Simulation summary

| formula | case | theory | result |
|---|---|---|---|
| fluorinated α-Al2O3(1-102), with 8.2 terminal F and 8.2 bridging F per nm² | recoil ejection of AlF from the surface, kick along the outward normal to the group AlF as a whole, which has 3 Al-O and 2 Al-F bonds to the surface and whose Al lies 1.57 Å below the highest atom, 1.22 nm² cell at 0 K, one trajectory after a recoil of 15.79 eV | r²SCAN molecular dynamics | rise of the AlF (at 6.67 fs) 0.54 Å; rise of the AlF (at 13.58 fs) 1.06 Å; rise of the AlF (at 21.04 fs) 1.58 Å; rise of the AlF (at 28.03 fs) 2.01 Å; rise of the AlF (at 37.32 fs) 2.54 Å; rise of the AlF (at 47.78 fs) 3.06 Å |
| initially clean Al(111) surface with F at a coverage of 4.8 × 10¹⁴ cm⁻² | recoil ejection of AlF from the surface, kick along the outward normal to the group AlF as a whole, which has 3 Al-F bonds to the surface and whose Al lies 1.63 Å below the highest atom, 0.83 nm² cell at 0 K, one trajectory after a recoil of 9.877 eV | r²SCAN molecular dynamics | rise of the AlF (at 8.36 fs) 0.52 Å; rise of the AlF (at 19.22 fs) 1.06 Å; rise of the AlF (at 31.78 fs) 1.52 Å; rise of the AlF (at 54.12 fs) 2.02 Å; rise of the AlF (at 79.72 fs) 2.50 Å |